r2SCAN+rVV10 gives H2BOF3 (P21/c) a calculated minimum direct energy gap of 8.85 eV.
r2SCAN+rVV10 gives monoclinic Ta2SiTe4 (P21/c, monoclinic) a hole DOS effective mass of 1.3 mₑ, a hole effective density of states (Nv) at 300 K of 3.7e+19 cm⁻³ and an energy offset between the first and second valence bands of 0.20 eV.
r2SCAN+U gives NiSnF4 (C2/c) a formation energy from the elements of -2.29 eV/atom.
r2SCAN+rVV10 gives Rb3Sc3HfSe8 (R-3m) an electron density-of-states effective mass of 0.71 mₑ, a conduction-band effective DOS at 300 K of 1.5e+19 cm⁻³, a gap to the next-higher conduction band of 0.14 eV, a hole eff. mass of 0.57 mₑ, a hole DOS effective mass of 1.5 mₑ and a hole effective density of states (Nv) at 300 K of 4.7e+19 cm⁻³.
r2SCAN+U gives triclinic FeTi3Sn2(PO4)6 (P1, triclinic) an average net Bader charge per Fe atom of 1.57 e, an average net Bader charge per Ti atom of 2.50 e, an average net Bader charge per Sn atom of 1.54 e, an average net Bader charge per P atom of 3.90 e and an average net Bader charge per O atom of -1.48 e.
r2SCAN+U+rVV10 gives monoclinic Tl2WI2Cl4 (C2/m, monoclinic) an electron density-of-states effective mass of 2.8 mₑ, a conduction-band effective DOS at 300 K of 1.2e+20 cm⁻³, a ΔE to next CB (same spin) of 0.96 eV, a hole eff. mass of 1.1 mₑ, a hole DOS effective mass of 2.1 mₑ and a hole effective density of states (Nv) at 300 K of 7.8e+19 cm⁻³.
r2SCAN+rVV10 predicts that monoclinic Ba3Au2Bi4 (C2/m, monoclinic) has a density of states at the Fermi energy including spin-orbit interaction of 0.34 per eV per atom.
r²SCAN gives orthorhombic Sr2Cu3 (Cmcm, orthorhombic) a stiffness coefficient c11 of 56.3 GPa, a stiffness coefficient c12 of 25.7 GPa, a stiffness coefficient c13 of 26.6 GPa, a stiffness coefficient c22 of 36.3 GPa, a stiffness coefficient c23 of 22.1 GPa and a stiffness coefficient c33 of 72.7 GPa.